DFT results

orthorhombic Ti3Mo5 in Fmmm; HSE06 (remark: without LO-TO splitting); ω_max(Γ) 323 cm^-1
rhombohedral YInS2 in R-3m; r²SCAN (remark: without LO-TO splitting); ω_max(Γ) 267 cm^-1
tetragonal RbMg4Sb3 in P4/mmm, at 2 gigapascals; r²SCAN (remark: without LO-TO splitting); ω_max(Γ) 290 cm^-1
trigonal CsSiO6I in P312; PBE0+SOC (remark: without LO-TO splitting); ω_max(Γ) 792 cm^-1